Q: What does r²SCAN give for a Nb_Cu center in cuprite cuprous oxide?
A: The Bader charge of the Nb atom in charge state 0 is 1.57 e, the Bader charge of the Nb atom in charge state -1 is 1.52 e and the Bader charge of the Nb atom in charge state -2 is 1.70 e.

Task: estimate the r²SCAN result for Nb on B's site in BN in F-43m.
Answer: Bader charge of the Nb atom in charge state +2 2.41 e, Bader charge of the Nb atom in charge state +1 2.07 e and Bader charge of the Nb atom in charge state 0 1.68 e